First-principles data

According to DFT-r2SCAN, Al5PtHf (space group #123) has a mean Bader basin volume (Hf) of 16.8 Å³, a mean Bader basin volume (Pt) of 37.7 Å³ and a mean Bader basin volume (Al) of 12.9 Å³. According to DFT-r2SCAN, AgSrF6 (space group #2) has a mean Bader basin volume (Ag) of 11.0 Å³, a mean Bader basin volume (Sr) of 16.5 Å³ and a mean Bader basin volume (F) of 12.8 Å³. According to r2SCAN+U+rVV10, RuVCl6 (space group P31m) has a mean Bader basin volume (Ru) of 12.9 Å³, a mean Bader basin volume (V) of 9.3 Å³ and a mean Bader basin volume (Cl) of 27.3 Å³. At the DFT-r2SCAN level, NiCoScP2 (space group #119) shows a mean Bader basin volume (Sc) of 10.4 Å³, a mean Bader basin volume (Co) of 11.1 Å³, a mean Bader basin volume (Ni) of 11.1 Å³ and a mean Bader basin volume (P) of 15.7 Å³. According to DFT-r2SCAN, LaHf2Rh2 (space group I4/mmm) has a mean Bader basin volume (La) of 23.7 Å³, a mean Bader basin volume (Hf) of 16.3 Å³ and a mean Bader basin volume (Rh) of 27.6 Å³. At the r2SCAN+rVV10 level, tantalum(IV) selenide (space group #186) shows a mean Bader basin volume (Ta) of 13.4 Å³ and a mean Bader basin volume (Se) of 26.8 Å³. According to DFT-r2SCAN, Rh7Mg (space group #225) has a mean Bader basin volume (Mg) of 4.8 Å³ and a mean Bader basin volume (Rh) of 15.2 Å³. At the DFT-r2SCAN level, Pa2BaCs2O7 (space group #139) shows a mean Bader basin volume (Cs) of 35.0 Å³, a mean Bader basin volume (Ba) of 23.7 Å³, a mean Bader basin volume (Pa) of 15.7 Å³ and a mean Bader basin volume (O) of 15.8 Å³. At the DFT-r2SCAN level, Sn6NiY2 (space group #65) shows a mean Bader basin volume (Y) of 17.2 Å³, a mean Bader basin volume (Ni) of 15.0 Å³ and a mean Bader basin volume (Sn) of 28.1 Å³. At the DFT-r2SCAN level, GaMo6Ge (space group #200) shows a mean Bader basin volume (Mo) of 15.2 Å³, a mean Bader basin volume (Ga) of 13.5 Å³ and a mean Bader basin volume (Ge) of 15.4 Å³. At the DFT-r2SCAN level, TiCoPtCu (space group Pmmm) shows a mean Bader basin volume (Ti) of 9.0 Å³, a mean Bader basin volume (Co) of 12.5 Å³, a mean Bader basin volume (Pt) of 19.1 Å³ and a mean Bader basin volume (Cu) of 11.5 Å³. At the DFT-r2SCAN level, Cu2Sr5O8 (space group #139) shows a mean Bader basin volume (Sr) of 15.9 Å³, a mean Bader basin volume (Cu) of 10.7 Å³ and a mean Bader basin volume (O) of 13.9 Å³.